Computed values

| crystal | symmetry | system | theory | remark | mean electron effective mass [m_e] |
|---|---|---|---|---|---|
| GeSO3 | P2_1/m, #11 | - | LDA | - | 0.78 |
| CdPbSi2O7 | C2, #5 | - | PBEsol | - | 0.37 |
| GaScO3 | R32, #155 | - | PBE | - | 0.45 |
| PZT 50/50 | Pmm2, #25 | (010) in-plane biaxial strain of +1.2% | r2SCAN+rVV10 | doubtful | 0.53 |
| GaAlO3 | R3m | - | TASK | - | 0.35 |
| W3MoSe8 | Imm2, #44 | (001) in-plane biaxial strain of -0.5% | LDA | doubtful | 0.47 |
| BaSrZr2O6 | P4/mmm, #123 | (001) in-plane biaxial strain of +2.4% | LDA | - | 0.49 |
| Li2TaNbO6 | R3, #146 | +1.5% [1-100] uniaxial strain | PBEsol | - | 1.03 |
| Ga4TeSeS2 | P3m1, #156 | - | r2SCAN+rVV10 | - | 0.16 |
| GeSi9 | I-4, #82 | - | GLLB-SC | doubtful | 0.27 |
| Sc2Ge2Te5 | P-3m1, #164 | - | LDA | - | 0.45 |
| sodium bismuth sulfide | R-3m, #166 | (0001) in-plane biaxial strain of +1.6% | PW91 | - | 0.25 |